Computed values

compound	symmetry	theory	result
moncheite (platinum ditelluride)	-	r2SCAN+D4	spin polarisation of the current, negative for the minority spin 0.00 %; root-mean-square Fermi velocity 6.16 10⁵ m/s; plasma frequency along a 4.03 eV; plasma frequency along b 4.03 eV; plasma frequency along c 3.90 eV; lowest plasma frequency of any direction 3.90 eV
B2 VRu	Pm-3m	r²SCAN	spin polarisation of the current, negative for the minority spin 50 %; lowest plasma frequency of any direction 6.72 eV; highest plasma frequency of any direction 6.72 eV; resistivity times mean free path 5.8 10⁻¹⁶ Ω m²; resistivity times mean free path, along the best axis 5.8 10⁻¹⁶ Ω m²; resistivity times mean free path, along the worst axis 5.8 10⁻¹⁶ Ω m²
Au5CdSi	Cmcm, No. 63	r²SCAN	spin polarisation of the current, negative for the minority spin 0.00 %; lowest plasma frequency of any direction 4.88 eV; highest plasma frequency of any direction 5.56 eV; resistivity times mean free path 16.2 10⁻¹⁶ Ω m²; resistivity times mean free path, along the best axis 12.9 10⁻¹⁶ Ω m²; resistivity times mean free path, along the worst axis 19.2 10⁻¹⁶ Ω m²
Ti3Si	P6_3/mmc, No. 194	r²SCAN	spin polarisation of the current, negative for the minority spin 0.00 %; lowest plasma frequency of any direction 2.51 eV; highest plasma frequency of any direction 3.38 eV; resistivity times mean free path 15.9 10⁻¹⁶ Ω m²; resistivity times mean free path, along the best axis 11.8 10⁻¹⁶ Ω m²; resistivity times mean free path, along the worst axis 19.3 10⁻¹⁶ Ω m²
PdGe	Cmcm	r²SCAN	spin polarisation of the current, negative for the minority spin 0.00 %; lowest plasma frequency of any direction 4.79 eV; highest plasma frequency of any direction 6.69 eV; resistivity times mean free path 11.9 10⁻¹⁶ Ω m²; resistivity times mean free path, along the best axis 9.5 10⁻¹⁶ Ω m²; resistivity times mean free path, along the worst axis 17.9 10⁻¹⁶ Ω m²
tungsten digermanide (WGe2)	I4/mmm, No. 139	r²SCAN	spin polarisation of the current, negative for the minority spin 0.00 %; lowest plasma frequency of any direction 2.64 eV; highest plasma frequency of any direction 3.39 eV; resistivity times mean free path 35.9 10⁻¹⁶ Ω m²; resistivity times mean free path, along the best axis 28.4 10⁻¹⁶ Ω m²; resistivity times mean free path, along the worst axis 41.3 10⁻¹⁶ Ω m²
Zr5BrCl3	P3m1, No. 156	r²SCAN	spin polarisation of the current, negative for the minority spin 0.00 %; lowest plasma frequency of any direction 0.00 eV; highest plasma frequency of any direction 2.11 eV; resistivity times mean free path 56.8 10⁻¹⁶ Ω m²; resistivity times mean free path, along the best axis 37.9 10⁻¹⁶ Ω m²; root-mean-square Fermi velocity 3.22 10⁵ m/s
Al25Si4	I-43m, No. 217	r²SCAN	spin polarisation of the current, negative for the minority spin 0.00 %; lowest plasma frequency of any direction 5.95 eV; highest plasma frequency of any direction 5.95 eV; resistivity times mean free path 11.4 10⁻¹⁶ Ω m²; resistivity times mean free path, along the best axis 11.4 10⁻¹⁶ Ω m²; resistivity times mean free path, along the worst axis 11.4 10⁻¹⁶ Ω m²
Cu3Au-type TiZn3	-	r²SCAN	spin polarisation of the current, negative for the minority spin 0.00 %; lowest plasma frequency of any direction 3.81 eV; highest plasma frequency of any direction 3.81 eV; resistivity times mean free path 13.6 10⁻¹⁶ Ω m²; resistivity times mean free path, along the best axis 13.6 10⁻¹⁶ Ω m²; resistivity times mean free path, along the worst axis 13.6 10⁻¹⁶ Ω m²
Ag2Te5	R-3m, No. 166	r²SCAN	spin polarisation of the current, negative for the minority spin 0.00 %; lowest plasma frequency of any direction 5.67 eV; highest plasma frequency of any direction 6.86 eV; resistivity times mean free path 11.6 10⁻¹⁶ Ω m²; resistivity times mean free path, along the best axis 9.5 10⁻¹⁶ Ω m²; resistivity times mean free path, along the worst axis 13.0 10⁻¹⁶ Ω m²
KAu8Ga14	I4mm, No. 107	r2SCAN+rVV10	spin polarisation of the current, negative for the minority spin 0.00 %; root-mean-square Fermi velocity 8.08 10⁵ m/s; lowest plasma frequency of any direction 2.41 eV; resistivity times mean free path 15.8 10⁻¹⁶ Ω m²; resistivity times mean free path, along the best axis 11.6 10⁻¹⁶ Ω m²; resistivity times mean free path, along the worst axis 59.3 10⁻¹⁶ Ω m²
Ba3Ni2Ge2H3F	Imm2, No. 44	r²SCAN	spin polarisation of the current, negative for the minority spin 0.00 %; lowest plasma frequency of any direction 0.08 eV; highest plasma frequency of any direction 3.57 eV; resistivity times mean free path 33.4 10⁻¹⁶ Ω m²; resistivity times mean free path, along the best axis 22.1 10⁻¹⁶ Ω m²; root-mean-square Fermi velocity 5.57 10⁵ m/s
3R-niobium disulfide	R3m, No. 160	r²SCAN	spin polarisation of the current, negative for the minority spin 0.00 %; lowest plasma frequency of any direction 0.56 eV; highest plasma frequency of any direction 3.49 eV; resistivity times mean free path 16.3 10⁻¹⁶ Ω m²; resistivity times mean free path, along the best axis 11.0 10⁻¹⁶ Ω m²; resistivity times mean free path, along the worst axis 363.5 10⁻¹⁶ Ω m²
Cd3In	R-3m, No. 166	r2SCAN+rVV10	spin polarisation of the current, negative for the minority spin 0.00 %; root-mean-square Fermi velocity 14.03 10⁵ m/s; lowest plasma frequency of any direction 7.32 eV; resistivity times mean free path 10.0 10⁻¹⁶ Ω m²; resistivity times mean free path, along the best axis 9.0 10⁻¹⁶ Ω m²; resistivity times mean free path, along the worst axis 12.8 10⁻¹⁶ Ω m²
Ba2ZrNbO6	Fm-3m, No. 225	r²SCAN	spin polarisation of the current, negative for the minority spin 0.00 %; lowest plasma frequency of any direction 3.42 eV; highest plasma frequency of any direction 3.42 eV; resistivity times mean free path 22.1 10⁻¹⁶ Ω m²; resistivity times mean free path, along the best axis 22.1 10⁻¹⁶ Ω m²; resistivity times mean free path, along the worst axis 22.1 10⁻¹⁶ Ω m²
GeTaS3	Pnma, No. 62	r²SCAN	spin polarisation of the current, negative for the minority spin 0.00 %; lowest plasma frequency of any direction 0.72 eV; highest plasma frequency of any direction 3.74 eV; resistivity times mean free path 39.0 10⁻¹⁶ Ω m²; resistivity times mean free path, along the best axis 14.6 10⁻¹⁶ Ω m²; resistivity times mean free path, along the worst axis 293.9 10⁻¹⁶ Ω m²
TiWO4	C2/m	r2SCAN+rVV10	spin polarisation of the current, negative for the minority spin 0.00 %; root-mean-square Fermi velocity 1.45 10⁵ m/s; lowest plasma frequency of any direction 0.65 eV; resistivity times mean free path 133.0 10⁻¹⁶ Ω m²; resistivity times mean free path, along the best axis 115.8 10⁻¹⁶ Ω m²; resistivity times mean free path, along the worst axis 153.0 10⁻¹⁶ Ω m²
Ag3CdIn4	I4/mmm, No. 139	r2SCAN+rVV10	spin polarisation of the current, negative for the minority spin 0.00 %; root-mean-square Fermi velocity 14.18 10⁵ m/s; lowest plasma frequency of any direction 8.55 eV; resistivity times mean free path 8.9 10⁻¹⁶ Ω m²; resistivity times mean free path, along the best axis 8.5 10⁻¹⁶ Ω m²; resistivity times mean free path, along the worst axis 9.7 10⁻¹⁶ Ω m²
Y4As3Se	I4/mmm, No. 139	r²SCAN	spin polarisation of the current, negative for the minority spin 0.00 %; lowest plasma frequency of any direction 3.67 eV; highest plasma frequency of any direction 3.88 eV; resistivity times mean free path 27.6 10⁻¹⁶ Ω m²; resistivity times mean free path, along the best axis 26.4 10⁻¹⁶ Ω m²; resistivity times mean free path, along the worst axis 30.4 10⁻¹⁶ Ω m²
TiW3	Immm, No. 71	r²SCAN	spin polarisation of the current, negative for the minority spin 0.00 %; lowest plasma frequency of any direction 4.84 eV; highest plasma frequency of any direction 6.28 eV; resistivity times mean free path 8.9 10⁻¹⁶ Ω m²; resistivity times mean free path, along the best axis 7.6 10⁻¹⁶ Ω m²; resistivity times mean free path, along the worst axis 11.7 10⁻¹⁶ Ω m²
Y3AlN2	P6_3/mmc, No. 194	r²SCAN	spin polarisation of the current, negative for the minority spin 0.00 %; lowest plasma frequency of any direction 1.20 eV; highest plasma frequency of any direction 4.40 eV; resistivity times mean free path 19.6 10⁻¹⁶ Ω m²; resistivity times mean free path, along the best axis 13.8 10⁻¹⁶ Ω m²; resistivity times mean free path, along the worst axis 132.8 10⁻¹⁶ Ω m²
Ca2YCu	Cmcm, No. 63	r²SCAN	spin polarisation of the current, negative for the minority spin 0.00 %; lowest plasma frequency of any direction 2.83 eV; highest plasma frequency of any direction 3.68 eV; resistivity times mean free path 18.3 10⁻¹⁶ Ω m²; resistivity times mean free path, along the best axis 15.8 10⁻¹⁶ Ω m²; resistivity times mean free path, along the worst axis 24.0 10⁻¹⁶ Ω m²
Ba3Nb2O7	I4/mmm	r²SCAN	spin polarisation of the current, negative for the minority spin 0.00 %; lowest plasma frequency of any direction 0.94 eV; highest plasma frequency of any direction 3.99 eV; resistivity times mean free path 24.4 10⁻¹⁶ Ω m²; resistivity times mean free path, along the best axis 16.8 10⁻¹⁶ Ω m²; resistivity times mean free path, along the worst axis 258.7 10⁻¹⁶ Ω m²
Cu5Si3	P6_3/mcm, No. 193	r²SCAN	spin polarisation of the current, negative for the minority spin 0.00 %; lowest plasma frequency of any direction 4.30 eV; highest plasma frequency of any direction 4.97 eV; resistivity times mean free path 14.2 10⁻¹⁶ Ω m²; resistivity times mean free path, along the best axis 12.0 10⁻¹⁶ Ω m²; resistivity times mean free path, along the worst axis 15.6 10⁻¹⁶ Ω m²